formula, symmetry, functional, total magnetic moment per atom [μB/atom]
ThCu2P2, Pnma, r²SCAN, 0.0
cubic perovskite BaLiF3, -, HSE, 0.0
thallium tin sulfide Tl4SnS3, #108, r²SCAN+rVV10, 0.0
TiTcRuSb, P42/mmc, r²SCAN+rVV10, 0.0
rubidium potassium copper silicide RbKCu4Si2, #166, r²SCAN, 0.0
KC4N3, #59, r²SCAN, 0.0
CdMg5Te2O12, #1, PBE0, 0.0
ZnSb2O4, #23, r²SCAN+rVV10, 0.0
Zr2Te4O11Br2, #2, r²SCAN+rVV10, 0.0
Au2Tl2SiS4, #72, r²SCAN, 0.0
HfAs, Fm-3m, r²SCAN, 0.0
CuSnCl3, R3c, r²SCAN+rVV10, 0.0
potassium zirconium telluride KZr2Te6, #71, r²SCAN+rVV10, 0.0
Na2KPO4, #11, r²SCAN+rVV10, 0.0
TaTlOI4, #12, r²SCAN+rVV10, 0.0
K2Lu3Zn5Ge5, P3m1, r²SCAN, 0.0